Computed values

AM05 run on AgNiTe₂ (R3̄m, no. 166) finished: ΔHf = -0.09 eV/atom
LDA run on BaCu2 (P6/mmm) finished: ΔHf = 0.04 eV/atom
HSE06 run on SnReS₂Se₂ (P6̄m2, no. 187) (remark: doubtful: it includes the strain energy of another functional's geometry) finished: ΔHf = -0.11 eV/atom
MS1 run on Er₂SbO₂ (I4/mmm, no. 139) finished: ΔHf = -2.90 eV/atom
mBEEF run on ZrPdNiGe (F4̄3m, no. 216) finished: ΔHf = -0.62 eV/atom
LAK run on CoRh4Al5 (P4/m) (remark: doubtful: it includes the strain energy of another functional's geometry) finished: ΔHf = -0.97 eV/atom
r2SCAN run on CsRb₃AuBr₃ (Amm2, no. 38) finished: ΔHf = -1.63 eV/atom
SOGGA run on Y₂NiZn (Fm3̄m, no. 225) finished: ΔHf = -0.32 eV/atom
PBEsol run on BaCaZnMg (F4̄3m, no. 216) finished: ΔHf = -0.07 eV/atom
r²SCAN+D3(BJ) run on As2SSe2 (R-3m) finished: ΔHf = -0.12 eV/atom
SCAN run on CsVN₂ (Fd3̄m, no. 227) finished: ΔHf = -0.98 eV/atom
TM run on La4Au3Ge (Pmm2) (remark: doubtful: it includes the strain energy of another functional's geometry) finished: ΔHf = -0.73 eV/atom
r2SCAN run on Ag₂Ni₃In (R3̄m, no. 166) finished: ΔHf = 0.15 eV/atom
r2SCAN run on TaV₂W₂Mo (Amm2, no. 38) finished: ΔHf = -0.07 eV/atom
LDA run on MgCdC2N4 (R-3m), 1 + 1 superlattice finished: ΔHf = -0.43 eV/atom
revTPSS run on Ca₂Al₃Ge (P6̄m2, no. 187) (remark: doubtful: it includes the strain energy of another functional's geometry) finished: ΔHf = -0.30 eV/atom
PBEsol+D3 run on double perovskite Rb₂NaInF₆ finished: ΔHf = -3.05 eV/atom
optB86b-vdW run on Ca₂PdInN (P4/mmm, no. 123) (remark: doubtful: it includes the strain energy of another functional's geometry) finished: ΔHf = -0.57 eV/atom
r2SCAN run on ZnGeN₂ (R3m, no. 160) finished: ΔHf = -0.13 eV/atom
optPBE-vdW run on MgAu2S4 (I41/a) finished: ΔHf = -0.52 eV/atom
HSE06 run on CaRh₂Ge₂ (I4/mmm, no. 139) finished: ΔHf = -0.96 eV/atom
r²SCAN+D3(BJ)-ATM run on YAgSSe (R3̄m, no. 166) finished: ΔHf = -1.50 eV/atom
LDA run on BaCu2O3 (Cmmm) (remark: doubtful: it includes the strain energy of another functional's geometry) finished: ΔHf = -1.49 eV/atom
PET-MAD-S 1.6 (machine-learned potential) run on RbKF₂ (Fm3̄m, no. 225) finished: ΔHf = -2.86 eV/atom
SevenNet-0 (machine-learned potential) run on CdAuSn (F-43m) finished: ΔHf = -0.22 eV/atom
r2SCAN run on NbNiCu₂ (P4mm, no. 99) finished: ΔHf = 0.00 eV/atom
PBEsol+D3(BJ) run on BaGeAs (P6̄m2, no. 187) finished: ΔHf = -0.73 eV/atom
HSE06 run on CsRbNa₂BrCl₃ (Cm, no. 8) finished: ΔHf = -1.94 eV/atom
PET-OMat-S (machine-learned potential) run on Na₃Ba₃AsSb₂ (P6̄2m, no. 189) finished: ΔHf = -0.84 eV/atom
MACE-MPA-0 (machine-learned potential) run on LaCu2BiO2Se2 (P4mm) finished: ΔHf = -1.39 eV/atom
r²SCAN+SOC run on ZnTl₂SiP₄ (I4̄2m, no. 121) finished: ΔHf = -0.10 eV/atom
PBEsol run on CoNiAl2 (Pmc21) finished: ΔHf = -0.47 eV/atom